Calculated properties

BaSrV2O7 (No. 5) / r2SCAN+D3(BJ) / average volume per atom: 17 A^3/atom
Hf3SnO8 (No. 121) / r²SCAN / average ε∞: 4.672 / directionally averaged long-wavelength refractive index: 2.162 / birefringence (ne − no): -0.094
Nb3CrC4 (No. 221), +2% biaxial strain in the (001) plane / r²SCAN / average volume per atom: 11 A^3/atom
TiW2NbC2 (No. 6), on the lattice of TiTa2NbC2 / HISS / density of states N(E) averaged over approximately EF ± 0.2 eV: 0.294 states/eV per atom